crystal; space group; case; theory; D(E) averaged from about 0.2 eV below to about 0.2 eV above EF [states/eV per atom]
Mo4RuAlN2; P-6m2; cell parameters taken from Ti4RuAlN2; LDA; 0.854